Computed values

BaBiSe3 (C2/m) by r2SCAN shifted to the HSE06 gap with spin–orbit coupling => direct absorption at 589 nm 26 per μm
Rb2TiSe3 (Cmcm) by r2SCAN+rVV10 shifted to the HSE06 gap => direct absorption at 589 nm 5.0 per μm
Pa2SeBr8 (C2/m) by r2SCAN+rVV10 shifted to the HSE06 gap => direct absorption at 589 nm 8.3 per μm
Ba(O2)3 (C2/c) by r2SCAN shifted to the HSE06 gap => direct absorption at 589 nm 7.0 per μm, efficiency of an ideal solar cell 0.5 μm thick by direct absorption 19.9 %
KAg5Cl8 (P-1) by r2SCAN+rVV10 shifted to the HSE06 gap => direct absorption at 589 nm 14 per μm
Rb4NiAs2 (R-3m) by r2SCAN+rVV10 shifted to the HSE06 gap => direct absorption at 589 nm 7.1 per μm
NaMnSeS (Pmmn) by r2SCAN shifted to the HSE06 gap => direct absorption at 589 nm 11 per μm
KNaAgP (P21/m) by r2SCAN+rVV10 shifted to the HSE06 gap => direct absorption at 589 nm 13 per μm
Zr2ICl5 (Amm2) by r2SCAN+rVV10 shifted to the HSE06 gap => direct absorption at 589 nm 22 per μm
Cs2BO3 (P63/mmc) by r2SCAN shifted to the HSE06 gap => direct absorption at 589 nm 12 per μm
Zr2I3Br3 (P-62m) by r2SCAN+rVV10 shifted to the HSE06 gap => direct absorption at 589 nm 20 per μm
K2SrHgF8 (P2/m) by r2SCAN shifted to the HSE06 gap => direct absorption at 589 nm 12 per μm
CaIrAsO6 (P-31c) by r2SCAN shifted to the HSE06 gap => direct absorption at 589 nm 27 per μm
HgIn4Br4 (C2/m) by r2SCAN+rVV10 shifted to the HSE06 gap => direct absorption at 589 nm 15 per μm, efficiency of an ideal solar cell 0.5 μm thick by direct absorption 29.0 %
KAuTe2 (P4/mbm) by r2SCAN+rVV10 shifted to the HSE06 gap => direct absorption at 589 nm 39 per μm
Li4Am(BO3)2 (P42/mnm) by r2SCAN shifted to the HSE06 gap => direct absorption at 589 nm 8.6 per μm